Calculations on randomly placed Mo atoms on Ta sites in Ta (space group Im-3m) (3.0 per 100 lattice sites) with GGA-PBEsol yield a typical Mo–Mo nearest-neighbor distance of 4.69 Å, a typical shortest Mo–Ta distance for each Mo atom of 2.77 Å and a typical Ta–Ta nearest-neighbor distance of 2.82 Å.